Simulation summary

orthorhombic AgCNS | DFT-PBEsol | mean electron mass: 0.64 m_e
C2N2Te (space group Cmce, #64), at 4.5 GPa | rVV10 | mean electron mass: 0.77 m_e
titanite-type CaGe2O5 (space group C2/c, #15), at 4 GPa | GLLB-SC | mean electron mass: 0.40 m_e
C16F8I2 (space group P21/c, #14), at 2 GPa | r²SCAN+D3(BJ) (remark: doubtful) | mean electron mass: 2.36 m_e